Computed values

a regular O atom (as a self-trapping site) near the interface of amorphous Al2O3 on amorphous InGa3Zn2O8, 3.8 Å into the amorphous Al2O3 from interface 2, at a site bonded to 2 Al | DFT-HSE06 (remark: one site in one model; the glass itself may hold the carrier; this method missed its lab check; includes rebonding) | vertical charge transition level above the VBM of amorphous InGa3Zn2O8 (charge +1 → 0) 2.76 eV | relaxation energy after the vertical transition from charge +1 to 0 1.81 eV | total mass-weighted displacement, +1/0 4.8 amu^½ Å
W on Ga's site near the interface of amorphous HfO2 on amorphous InGa3Zn2O8, 0.9 Å into the amorphous InGa3Zn2O8 from interface 2, at a site bonded to 4 O | DFT-HSE06 (remark: one site in one model; the glass itself may hold the carrier; includes a wider rearrangement of the stack; not converged with the cell's size; includes rebonding) | vertical charge transition level above the VBM of amorphous InGa3Zn2O8 (charge +2 → +3) 1.44 eV | relaxation energy after the vertical transition from charge +2 to +3 1.36 eV | total mass-weighted displacement, +3/+2 17.8 amu^½ Å